First-principles data

Formula & Space group & Case & Theory & Remark & Electron affinity χ [eV] \\
\hline
Hf2ZrSe6 & C2/m, No. 12 & sheet, 1 ML & PBE+D3(BJ) & - & 5.03 \\
LiNbO3 & - & (10-11) film, thickness: approx. 9 Å & HSE06@PBE & - & 2.99 \\
InGaAsSb & R3m, No. 160 & (11-20) surface plane, 4.3 Å thick & r²SCAN & - & 3.64 \\
ScAlCTe & R3m, No. 160 & (11-20) surface plane, 7.6 Å thick & GGA-PBE & - & 3.48 \\
rutile GeO2 & - & (100) surface plane, 15.6 Å thick & revPBE & - & 6.45 \\
Zn3SSe2 & Cmc2_1, No. 36 & (100) surface plane, 11.7 Å thick & PBE+D3(BJ) & - & 3.67 \\
SiGe2N4 & P2_1/m, No. 11 & (010) surface plane, 4.5 Å thick & GGA-PBEsol & - & 5.53 \\
SnPtSe4 & C2/m, No. 12 & sheet, 1 ML & rev-vdW-DF2 & - & 4.87 \\
GaAs & - & (10-10) film, about 10 Å thick & GGA-PBEsol & - & 3.97 \\
WSeTe & P-3m1, No. 164 & sheet, 4-layer-thick film & PBE+rVV10L & - & 3.52 \\
CdMnS2 & R3m, No. 160 & (11-20) surface plane, 4.1 Å thick & GGA-PBEsol & not the ground state & 4.24 \\
NaI & - & (110) film, about 11 Å thick, with Ag for the outermost Na & PBE+D3(BJ) & - & 4.41 \\
cubic Ag2O & Pn-3m & (111) surface, 8.1 Å film & GGA-PBEsol & - & 4.57 \\
Bi2O2Se & I4/mmm, No. 139 & (100) surface plane, 3.9 Å thick & r²SCAN & - & 3.27 \\
GeBiSbTe4 & R3m, No. 160 & sheet, 1 ML & optB88-vdW & doubtful & 4.44 \\
BaSnF4 & P4/nmm & sheet, 2 layers & PBEsol+D3(BJ) & - & 2.24 \\